DFT results

* amorphous Ga-Zn oxide (Ga:Zn = 2:1), O atom (bonded to 3 Ga; 3.00 Å from the defect) at an O vacancy (charge 0; the missing O was bonded to 2 Ga and 1 Zn; nearest metals Ga at 1.4 Å, Ga at 1.6 Å, Zn at 2.4 Å, Ga at 3.1 Å and Ga at 3.3 Å): r2SCAN meta-GGA (remark: such values missed their lab check; a learned potential made the glass) ¹⁷O quadrupolar coupling constant C_Q 6.49 MHz, quadrupolar asymmetry 0.15